First-principles data

According to HSE06 on r2SCAN geometries, an O atom (bonded to 3 In and 1 Zn; 3.55 Å from the defect) at an O vacancy (charge 0; the missing O was bonded to 1 In, 1 Ga and 1 Zn; nearest metals Zn at 1.6 Å, Ga at 1.9 Å, In at 1.9 Å, Ga at 2.6 Å and Ga at 3.0 Å) in InGaZnO4 with an amorphous structure (remark: such values missed their lab check; a learned potential made the glass; the sign means little, as η is near 1) has a C_Q(¹⁷O) of -2.47 MHz.